[scalar-relativistic MP2] pair of neutral Si and Mn atoms in vacuum, lowest-energy state found, with respect to the isolated atoms (remark: not checked against measurements): two-body interaction energy at 0.45 Å separation = 976.7 eV, two-body interaction energy at 0.5 Å separation = 723.9 eV, two-body interaction energy at 0.6 Å separation = 424.3 eV, two-body interaction energy at 0.7 Å separation = 264.8 eV, two-body interaction energy at 0.8 Å separation = 162.8 eV, two-body interaction energy at 0.9 Å separation = 97.36 eV
[optB88-vdW//r2SCAN+rVV10] non-crystalline SiO2 with 4.1 surface OH groups per square nanometer, reaction O-[C3H9Si]* + Mo(NMe2)4 → O-Mo(NMe2)3* + [C3H9Si]NMe2 (Mo(NMe2)4 = tetrakis(dimethylamido)molybdenum) at a full inhibitor layer of (dimethylamino)trimethylsilane (bound by SiMe3(NMe2) + H* → SiC3H9* + C2H7N; 2.8 per nm²), less one molecule per cell,, slab cell with a surface area of 1.45 nm² (remark: not checked against measurements; from a constrained structure, not a true saddle; one patch of a glass that a learned potential made; the slab has a lower form): transition-state energy relative to the separated reactants = 1.49 eV, Ea from the adsorbed state = 2.45 eV
[ωB97M-V/SMD//B3LYP-D4 with 12 explicit outer waters] aqueous [In(H2PO2)(H2O)5]²⁺ ion, octahedral, singlet, ligand bound by 1 O; ligand, in any protonation state: hypophosphite: total IAO charge on the outer water molecules = 0.65 e
[LAK with a full core hole on r2SCAN geometries] In-Ga-Zn oxide (amorphous, 2:2:1 metal atomic ratio), O atom (of a hydroxyl; neighbours Ga at 1.86 Å (which has 4 O), In at 2.31 Å (6 O), Zn at 2.39 Å (5 O); H at 0.973 Å; 0.97 Å from the defect) at interstitial H (charge +1; as a hydroxyl; nearest metals Ga at 2.4 Å, In at 2.5 Å, Zn at 2.8 Å, Ga at 2.9 Å and In at 3.4 Å) (remark: such values missed their lab check; a learned potential made the glass): E_onset(with defect) − E_onset(without defect) for the same atom's O K-edge absorption = 1.99 eV, E_centroid(with defect) − E_centroid(without defect) for the same atom's O K-edge absorption = 0.82 eV
[r2SCAN-D4//ωB97X-D3(BJ)] gaseous Pd(OAc)⁺, singlet, cation of: (acetato)palladium: S–T gap E_triplet − E_singlet (without ZPVE) = 0.37 eV
[transition-state theory with Eckart tunneling on r2SCAN-D4//ωB97X-D3(BJ)] gas-phase reaction Hf(MeCp)2(CH3)2 + cyclo[NHSiH2NHSiH2] → Hf(cyclo[NSiH2NHSiH2])(MeCp)2(CH3) + CH4, second reactant: a molecular model of a silazane ring of two Si; surface modeled: silicon nitride (remark: not checked against measurements; a structure keeps a stray imaginary mode): log10 of the high-pressure-limit rate constant (cm³ molecule⁻¹ s⁻¹) at 100 °C = -22.5, log10 of the high-pressure-limit rate constant (cm³ molecule⁻¹ s⁻¹) at 200 °C = -21.4, log10 of the high-pressure-limit rate constant (cm³ molecule⁻¹ s⁻¹) at 300 °C = -20.6, log10 of the high-pressure-limit rate constant (cm³ molecule⁻¹ s⁻¹) at 400 °C = -20.0
[TASK] Si dangling bond (backed by two Ge and one O) with added S near the interface of HfO2/SiO2 on Si0.75Ge0.25(001) strained to Si, Si0.75Ge0.25 side of interface 4, the lower (001) face of Si0.75Ge0.25 against SiO2, 0.4 Å in (remark: one site in one model; shallow levels aren't counted; a lower structure may be missing): defect charge q stable over the whole Si0.75Ge0.25 bandgap = -1 e
[r2SCAN+rVV10] Mg-doped wurtzite ZnO (25% of cations replaced), dopants in full columns along [0001], variable-cell relaxation to zero stress, Zn36Mg12O48 supercell, single-domain state: piezoelectric tensor component e33 at fixed internal coordinates = -0.54 C/m², internal-strain term of e33 = 1.93 C/m², clamped-ion elastic stiffness constant c33 = 299 GPa
[r2SCAN+rVV10] a shorted capacitor of wurtzite AlN (0001) between NiSi2(110) electrodes, 8 cation planes thick, fluorite-type NiSi2 strained to fit the film, abrupt single-domain model, at the interface that the polarization points away from (remark: not checked against measurements; an electrode reconstructed): interplanar distance from the film's interfacial cation layer to the nearest electrode plane = 2.49 angstrom, intralayer buckling of the electrode's 1st layer = 0.64 angstrom, net charge of the nearer electrode half by Bader partitioning, normalised to interface area = 6.09 e/nm², mean Bader charge on the outermost nitrogen atoms of the film = -2.32 e, furthest extent of the film's nitrogen beyond its last cation layer towards the electrode = 0.62 angstrom
[CCSD(T)//PBE0-D3(BJ)] the gas-phase reaction Rh(EtCp)(cod) → RhH(cod) + cyclo[C(CHCH3)CHCHCHCH], cod: 1,5-cyclooctadiene (remark: the same calculation in ωB97M-V missed its lab check on main-group barriers): one-step enthalpy of activation, 298 K = 334.5 kJ mol⁻¹
[r2SCAN + Boltzmann transport with a constant mean free path] B13C2 (R-3m), DFT-r2SCAN optimised crystal structure (remark: not checked against measurements): three-axis-averaged transverse orbital Δρ/ρ(0) at Bℓ = 100 T nm (ℓ the mean free path) = 0.75 %, three-axis-averaged transverse orbital Δρ/ρ(0) at Bℓ = 1000 T nm (ℓ the mean free path) = 28 %, orbital Δρ/ρ (B ∥ I, three-axis average, Bℓ = 100 T nm) = 0.45 %, orbital Δρ/ρ (B ∥ I, three-axis average, Bℓ = 1000 T nm) = 17 %
[r2SCAN on HSE06 geometries] sinoite (Si2N2O), O antisite on the N site (ON), charge 0, spin 1/2, about C1 symmetry, nucleus: O with 2 Si at 1.62 Å, 3.78 Å from the atom with the most spin (remark: this charge is never the stable one): ¹⁷O quadrupole coupling constant = -5.00 MHz, spin-up minus spin-down electron count in the atom's Voronoi cell = 0.002 electrons